{"formula": "imidazole adsorbed on Ru(0001), with a quarter layer of O in hcp hollows (2×2)", "case": "coverage 0.99 per nm², intact", "xc": "r²SCAN+rVV10", "remark": "not checked against measurements", "adsorption energy (negative if bound) [eV]": -1.76}
{"formula": "BH3 adsorbed on bare RuAl(110)", "case": "coverage 1.00 per nm², intact", "xc": "RPBE", "remark": "the same calculation in r2SCAN+rVV10 missed its lab check; partly dissociated, with a bond stretched by over 18%; counts from the monomer, though the vapour can be largely dimers", "adsorption energy (negative if bound) [eV]": -2.18}